Simulation summary

Crystal  System  Theory  Remark  Result
nitrogen substituting for oxygen in amorphous InGaZnO4  O site originally coordinated by Ga (1.83 Å) and three In (2.11, 2.18 and 2.27 Å)  r2SCAN  a learned potential made the glass; not checked against measurements, and a related check on crystals missed; one site in one model  incorporation energy of ½N2 into the O vacancy (initial charge 0, final charge -1, Fermi energy at the CBM, negative if exothermic) 0.20 eV; incorporation energy of ½N2 into the O vacancy (initial charge +2, final charge -1, Fermi energy at the CBM, negative if exothermic) 0.08 eV
single F-for-O substitution in an amorphous oxide with cation composition In:Ga:Zn = 1:3:2  site: O, original bonds: O–Ga 1.87 Å, O–Ga 1.87 Å, O–Ga 1.88 Å  HSE06 (relaxed in HSE06)  a learned potential made the glass; not checked against measurements; one site in one model  incorporation energy of ½F2 into the O vacancy (initial charge 0, final charge +1, Fermi energy at the CBM, negative if exothermic) -3.95 eV
single N-for-O substitution in an amorphous oxide with cation composition In:Ga:Zn = 3:1:1  site: O, original bonds: O–In 2.06 Å, O–In 2.06 Å, O–In 2.17 Å  r2SCAN  a learned potential made the glass; not checked against measurements, and a related check on crystals missed; one site in one model  incorporation energy of ½N2 into the O vacancy (initial charge 0, final charge -1, Fermi energy at the CBM, negative if exothermic) 1.22 eV; incorporation energy of ½N2 into the O vacancy (initial charge +2, final charge -1, Fermi energy at the CBM, negative if exothermic) 0.99 eV
N on O's site in amorphous Ga2O3  at an O site originally bonded to Ga at 1.86 Å, Ga at 1.94 Å, Ga at 2.05 Å, Ga at 2.08 Å  HISS  a learned potential made the glass; not checked against measurements, and a related check on crystals missed; one site in one model  incorporation energy of ½N2 into the O vacancy (initial charge 0, final charge -1, Fermi energy at the CBM, negative if exothermic) -1.21 eV; incorporation energy of ½N2 into the O vacancy (initial charge +2, final charge -1, Fermi energy at the CBM, negative if exothermic) -2.83 eV
F on O's site in amorphous In-Ga-Zn oxide (In:Ga:Zn = 2:1:3)  at an O site originally bonded to Ga at 1.86 Å, Zn at 1.99 Å, Zn at 2.07 Å, In at 2.24 Å  DD-PBE0  a learned potential made the glass; not checked against measurements; one site in one model  incorporation energy of ½F2 into the O vacancy (initial charge 0, final charge +1, Fermi energy at the CBM, negative if exothermic) -3.13 eV
single Cl-for-O substitution in an amorphous oxide with cation composition In:Ga:Zn = 2:1:1  mean across sites  DD-PBE0  a learned potential made the glass; not checked against measurements  incorporation energy of ½Cl2 into the O vacancy (initial charge 0, final charge +1, Fermi energy at the CBM, negative if exothermic) -1.29 eV; incorporation energy of ½Cl2 into the O vacancy (initial charge +2, final charge +1, Fermi energy at the CBM, negative if exothermic) -2.16 eV
chlorine substituting for oxygen in amorphous In2O3  at an O position whose bonds to In were 2.06, 2.13, 2.21 and 2.44 Å long before the defect was created  r2SCAN  a learned potential made the glass; not checked against measurements; one site in one model  incorporation energy of ½Cl2 into the O vacancy (initial charge 0, final charge +1, Fermi energy at the CBM, negative if exothermic) -1.88 eV
single N-for-O substitution in an amorphous oxide with cation composition In:Ga:Zn = 4:1:1  mean across sites  r2SCAN  a learned potential made the glass; not checked against measurements, and a related check on crystals missed; only 7 of 14 sites gave a value; the sites that gave a value needn't be typical  incorporation energy of ½N2 into the O vacancy (initial charge 0, final charge -1, Fermi energy at the CBM, negative if exothermic) 1.08 eV